DFT results

gas-phase dissociative ionization e⁻ + BCl2(NEtMe) → BCl2 + NEtMe⁺ (rearranged) + 2 e⁻; PBE0-D3(BJ)//ωB97X-D3(BJ) (remark: not checked against measurements); thermodynamic threshold energy at 0 K 10.44 eV
bixbyite In2O3 (space group Ia-3), Al on In's site, charge +1, spin 1/2, on the In site with 6 O at a mean 2.19 Å, about C2 symmetry, nucleus: In with 5 O at 2.11 to 2.19 Å, 2.53 Å from the atom with the most spin, mean of 2 alike; DD-PBE0 on HSE06 geometries; C_Q(¹¹⁵In) -134 MHz; site spin magnetisation (Voronoi-cell integration) 0.000 electrons
rock-salt MgO, Oᵢ, charge +1, spin 1/2, about C2h symmetry, nucleus: O with 1 O at 1.32 Å and 3 Mg at 1.95 to 2.12 Å, part of the defect and with the most spin, mean of 2 alike; r2SCAN on HSE06 geometries (remark: in a test radical the isotropic part was over 25% off the all-electron value); Fermi contact hyperfine coupling a_iso of ¹⁷O -41.9 MHz; axial component of the ¹⁷O hyperfine tensor, (A∥ − A_iso)/2 -60.5 MHz
single Au adatom on bare wurtzite ZnO(10-10), unreacted with the surface; HSE06+D3(BJ)//r2SCAN+rVV10 (remark: the same calculation in r2SCAN+rVV10 missed its lab check); single-atom adsorption strength relative to the gas-phase atom (higher = more strongly bound) 1.41 eV
OOH adsorbate on Rh(111); rev-vdW-DF2 (remark: a bond is so stretched that an adsorbate may be little more than its pieces; some starts fell apart, so it may be short-lived); Bader net charge Q_ads -0.66 e; change in work function due to adsorption of one adsorbate per 1.01 nm² 0.16 eV; highest harmonic wavenumber of the adsorbate 3609 cm⁻¹
hydroxylated α-cristobalite SiO₂(101) (single silanols, 4.9 OH/nm²), C atom (in C5H14InO; bonded to 3 H and In; one of 2 alike) of reacted InMe2(OiPr) (turned into C5H14InO (with H from the slab, on O)), coverage 0.61 per nm²; r2SCAN on r2SCAN+rVV10 geometries (remark: other products may be lower); initial-state Bader charge of C (no core hole) -0.40 e; Bader charge of C with the core hole (hole charge included) -1.21 e; adsorbate's uptake of Bader electrons in response to core ionisation (overstates the charge transfer) 0.09
aqueous reaction HCl + [Si(OH)3(OAl(OH)3)]⁻ → Si(OH)4 + [AlCl(OH)3]⁻, undissociated molecules at 1 mol/L in pure water, no explicit solvent; r2SCAN-D4/SMD//B3LYP-D4 (remark: checked against only a few measurements); Δ_rG(25 °C) -25.9 kJ/mol
thiophene adsorbed on Ru(0001), with a full layer of H in fcc hollows, coverage 0.99 per nm², intact; vdW-DF2 (remark: not checked against measurements); adsorption energy E_ads (negative = exothermic) -0.41 eV
the aqueous cleavage of the In-O bond of In(OH)2(H2O)-OIn(OH)2(H2O) (a cluster model of In2O3) by acetic acid, 3 further explicit waters, etchant at 1 mol/L, a path on which the metal first binds the new group; LC-ωPBE-D3(BJ)/SMD//B3LYP-D4 (remark: this method missed its lab check; the change with temperature is unreliable; the metal has fewer neighbors than in many solids, so may react far more easily than its film; the metal may hold too few waters; ωB97M-V's barriers on metals are below measured ones; forms with a further bridge, which can be much lower, were left out); common logarithm of the transition-state theory (TST) rate per bond per second in 1 molar etchant at 80 °C 6.7
third transition state in the aqueous cleavage of the Si-O bond of Si(CH3)(OH)2-OSiH3 (a cluster model of a low-k organosilicate) by water (helped by H2SO4), 3 further explicit waters, etchant at 1 mol/L, its parts already together, associative path; at this point: Si-O breaks and H transfer; ωB97M-V/SMD//B3LYP-D4; bond order (Wiberg) of the Si–O linkage to the departing fragment 0.21; q_IAO(central Si) 1.80 e; partial charge on the leaving oxygen from intrinsic atomic orbital analysis -0.88 e
PtIn₂ (space group No. 225); r2SCAN with spin–orbit coupling + Boltzmann transport (remark: the same calculation in r2SCAN missed its lab check); ρ_ph(295 K) 6.28 micro-ohm cm; ρ_ph(373 K) 8.00 micro-ohm cm; ρ_ph(673 K) 14.6 micro-ohm cm
aqueous-phase reaction of H₃PO₄ with the cyclic silicon nitride cluster Si(OH)₂NH(SiH₂NH)₃ that breaks the Si–N bond of Si(OH)₂-NH, 3 further explicit waters, etchant at 1 mol/L, associative path; ωB97M-V/SMD//B3LYP-D4 (remark: this method missed its lab check; ωB97M-V's Si-N barriers are far below those from measured etch rates); electronic part (gas phase) of the Gibbs activation barrier at 25 °C -66.3 kJ/mol; continuum solvation contribution to the Gibbs energy of activation at 25 °C 29.5 kJ/mol; ZPE part of the Gibbs barrier (25 °C) 14.6 kJ/mol; thermal enthalpy component of the free energy barrier at 25 °C -3.5 kJ/mol; entropic barrier −TΔS‡ at 25 °C 64.1 kJ/mol
Ta (space group Im-3m), Si migration by the vacancy mechanism, path: the lowest for long-range travel, on Ta's site, paired with a vacancy of Ta; r2SCAN meta-GGA; migration energy 0.91 eV
bcc Mo Σ11 (332)[11̄0] symmetric tilt grain boundary containing N, most stable interstitial site, one solute atom per 0.93 nm²; r2SCAN meta-GGA (remark: this method missed its lab check); segregation energy relative to an interstitial site in bulk Mo (negative = favorable segregation) -2.26 eV
amorphous gallium-zinc oxide (1:1 Ga:Zn), Zn atom (bonded to 4 O; 2.27 Å from the defect) at interstitial H (charge -1; as H on metal; nearest metals Zn at 1.7 Å, Zn at 1.9 Å, Zn at 2.3 Å, Zn at 2.8 Å and Zn at 3.0 Å); r2SCAN meta-GGA (remark: not checked against measurements; a learned potential made the glass; usually not the lowest form at this charge; includes a lasting rearrangement of the glass; without the cell's charged background, about 0.2 eV higher per unit of positive charge; with the core hole its sign may differ); Zn 1s binding energy shift in the initial-state approximation, relative to the Zn mean in the pristine film -0.31 eV; initial-state chemical shift of the Zn 1s XPS binding energy from the same atom's defect-free value 0.03 eV
amorphous HfO2 on amorphous Al2O3, Hf atom (bonded to 5 O at 2.01 to 2.26 Å; 2.0 Å from the defect's centre; 2.1 Å into the amorphous HfO2 from the interface) at an O vacancy (charge +1; spin moment 1 μB; 3.1 Å into the amorphous HfO2 from the interface) in a stack; PBEsol ΔSCF on HSE06 geometries (remark: atoms' shifts narrowly missed their lab check; one small model of the interface; the mean of any spin-split line; the frozen core made Hf's shifts 21% too large in test molecules); Hf 4f binding energy shift with respect to the same atom without the defect 0.31 eV